[r2SCAN] tetragonal WSi2 [I4/mmm], Os interstitial migration (remark: not checked against measurements; may not be converged with the cell's size): solution energy at the highest saddle point, relative to bulk Os = 9.30 eV
[r2SCAN] tetragonal MoSi2 [I4/mmm], Nb interstitial migration (remark: not checked against measurements; may not be converged with the cell's size): solution energy at the highest saddle point, relative to bulk Nb = 8.77 eV
[r2SCAN] TiB2 [P6/mmm], Cr migration by the interstitial mechanism (remark: not checked against measurements; may not be converged with the cell's size): solution energy at the highest saddle point, relative to bulk Cr = 10.31 eV
[optB86b-vdW on r2SCAN geometries] hexagonal Ti [P63/mmc], Ni interstitial migration (remark: not checked against measurements): solution energy at the highest saddle point, relative to bulk Ni = 1.24 eV
[optB86b-vdW on r2SCAN geometries] hexagonal TaN [P-62m], Ga interstitial migration (remark: not checked against measurements; may not be converged with the cell's size): solution energy at the highest saddle point, relative to bulk Ga = 10.65 eV
[RPBE on r2SCAN geometries] cubic Nb [Im-3m], Li interstitial migration (remark: not checked against measurements): solution energy at the highest saddle point, relative to bulk Li = 3.41 eV